With ωB97M-V//ωB97X-D3(BJ), we obtain for gaseous Al(NEt2)2 (name: bis(diethylamido)aluminium) a proportion of Al 3s character in the vertically ionised molecular orbital of 37 %, a proportion of Al 3p character in the vertically ionised molecular orbital of 30 %, a proportion of N 2p character in the vertically ionised molecular orbital of 15 %, a proportion of C 2p character in the vertically ionised molecular orbital of 5 %, a fraction of the orbital vacated by vertical ionization not spanned by the occupied free-atom shells of 5 % and a r_rms (ionized orbital, vertical ionization) of 1.9 Å.

With ωB97M-V//ωB97X-D3(BJ), we obtain for gaseous Al(allyl) (name: (allyl)aluminium) a proportion of Al 3s character in the vertically ionised molecular orbital of 63 %, a proportion of C 2p character in the vertically ionised molecular orbital of 18 %, a proportion of Al 3p character in the vertically ionised molecular orbital of 15 % and a r_rms (ionized orbital, vertical ionization) of 1.9 Å.